First-principles data

[r²SCAN] InBa3P3 (space group Cmce, No. 64): calculated energy gap = 0.94 eV
[HSE] OsAs2P2 (space group P21/c, No. 14): calculated direct band gap = 1.09 eV